hexagonal GaN, Zn_Ga-Si_Ga pair, charge 0, C1 symmetry, local vibrational mode: the 2nd highest of 8, mainly a stretch of N-Si / r2SCAN (remark: may lie within the host's longitudinal optical band) / fraction of the mode's kinetic energy on one N atom 1.79 Å from the defect Si atom 0.47 / fraction of the mode's kinetic energy localized on the defect's Si atom 0.21 / fraction of the mode's kinetic energy on one N atom 1.78 Å from the defect Si atom 0.05 / vibration angle of the defect's Si atom with respect to the c-axis 86 degrees